First-principles data

α-cristobalite SiO2(101) with 4.9 single Si-OH groups per nm², reaction O-GaMe2* → O-Ga(CH2)* + CH4 (hydrogen transfer between ligands; following O-H* + GaMe3 → O-GaMe2* + CH4; the grafted Ga is bonded to one O and one OH of the surface), slab model with a 1.63 nm² lateral cell | rev-vdW-DF2//r2SCAN+rVV10 (remark: not checked against measurements; a lower path may exist) | activation energy barrier (Ea) 3.61 eV
Si(111):F with one F per top Si, etch step (*Si)3SiF + HF(g) → (*Si)2SiF2 + *SiH (HF breaking the Si-Si back bond), periodic surface cell, 1.15 nm² in area | ωB97M-V//r2SCAN+rVV10 with a CCSD(T) cluster correction (remark: r2SCAN+rVV10 missed its lab check on barriers) | activation energy from the adsorbed state 1.91 eV | ETS relative to the separated reactants 1.80 eV | barrier height for the reverse reaction 2.26 eV | maximum energy climb along the reaction path, from any state to a later one 1.91 eV